DFT results

unfunctionalized (0001) face of hexagonal La2O3, surface O atom (bonded to 4 La; 0.8 Å below the adsorbate-free surface's top heavy atom) beside reacted HF (split into F (on La) and H (on O)), θ = 0.83 nm⁻² by r2SCAN ΔSCF on r2SCAN+rVV10 geometries (remark: its lab check passed, but had no case like this; the substrate's O line converged slowly; other products may be lower; a little less sure, as it converged slowly) -> ΔBE(O 1s) vs. the substrate peak -0.03 eV, final-state relaxation term in BE(O 1s) − BE(substrate O 1s) 0.18 eV
bare (0001) face of beta-Si3N4, O atom (bonded to H and C; donating an H bond to N) of intact adsorbed HCOOH, θ = 0.67 nm⁻² by PBEsol ΔSCF on r2SCAN+rVV10 geometries (remark: not checked against measurements; the surface is metastable, as it has a lower form; at best metastable, as a reacted form is lower) -> O 1s CLS vs. gaseous HCOOH (O site bonded to H and C) -2.79 eV
m-zirconium(IV) oxide, vacancy–yttrium defect pair (v_O–Y_Zr), charge -1, on the O site with 3 Zr at 2.05 to 2.16 Å, atom: O with 2 Zr at 2.00 to 2.11 Å and 1 Y at 2.16 Å, 2.2 Å from the defect by r2SCAN ΔSCF (remark: such values missed their lab check) -> ΔEB(O 1s) relative to the same site in the perfect lattice -0.37 eV, O 1s XPS chemical shift vs. the mean of all oxygen sites in the defect-free crystal -0.60 eV, O 1s BE shift due to initial-state effects, relative to the same lattice site in the pristine bulk -0.41 eV, final-state term of the O 1s CLS (referenced to the equivalent site in the defect-free bulk) 0.04 eV
bixbyite In2O3 (Ia-3), Zn on In's site next to Zn on In's site, charge 0, on the In site with 6 O at 2.13 to 2.23 Å, atom: O with 1 O at 1.52 Å, 1 Zn at 2.06 Å and 2 In at 2.43 to 2.45 Å, 2.1 Å from the defect by PBEsol ΔSCF on r2SCAN geometries (remark: such values missed their lab check; less sure, as charge may have moved towards the hole) -> ΔBE(O 1s) vs. defect-free bulk 1.88 eV
amorphous In-Ga oxide (In:Ga = 1:5), O atom (neighbours Ga at 1.77 Å (which has 4 O), Ga at 1.82 Å (3 O); 2.96 Å from the defect) at an O vacancy (charge 0; the missing O was bonded to 3 Ga; nearest metals Ga at 1.5 Å, Ga at 1.5 Å, Ga at 3.4 Å, Ga at 3.7 Å and Ga at 3.7 Å) by r2SCAN ΔSCF (remark: not checked against measurements; a learned potential made the glass; includes a lasting rearrangement of the glass) -> ΔEB(O 1s) with respect to the pristine-film O average -1.40 eV
a-HfO2-coated WS2 monolayer, O atom (bonded to 3 Hf at 2.09 to 2.18 Å; 1.1 Å from the defect's centre; 1.9 Å into the amorphous HfO2 from the interface) at an O vacancy (charge +2; 1.1 Å into the amorphous HfO2 from the interface) in a stack by HSE06 ΔSCF on HSE06+D3(BJ) geometries (remark: atoms' shifts narrowly missed their lab check; one small model of the interface; atoms move off their sites; the defect has rebonded away from its first site) -> change in the same atom's O 1s binding energy on introducing the defect 1.14 eV
a-InGaZnO (In:Ga:Zn = 2:1:3), O atom (of those within 4 Å) whose 1s level changes most at an O vacancy holding two H (charge 0) by HSE06 ΔSCF on r2SCAN geometries (remark: not checked against measurements; a learned potential made the glass) -> site-averaged O 1s CLS (7 sites, site BE minus mean O BE in the defect-free film) -0.02 eV, XPS binding-energy shift of O 1s from the oxygen average in the defect-free film (lowest value among 7 sites) -0.43 eV, shift in O 1s core-electron binding energy (ΔCEBE) from the O average of the film without defects, maximum of 7 sites 0.43 eV, 1σ of the O 1s CLS (N = 7 sites) 0.36 eV
a-InGaZnO (In:Ga:Zn = 1:1:2), O atom (neighbours Ga at 1.83 Å (which has 4 O), Zn at 1.89 Å (3 O), In at 2.11 Å (5 O); 3.67 Å from the defect) at an O vacancy (charge +2; the missing O was bonded to 1 In and 2 Zn; nearest metals Zn at 2.0 Å, Zn at 2.4 Å, In at 2.7 Å, Ga at 3.1 Å and Ga at 3.5 Å) by HSE06 ΔSCF on r2SCAN geometries (remark: not checked against measurements; a learned potential made the glass; without the cell's charged background, about 0.2 eV higher per unit of positive charge) -> ΔEB(O 1s) with respect to the pristine-film O average 0.39 eV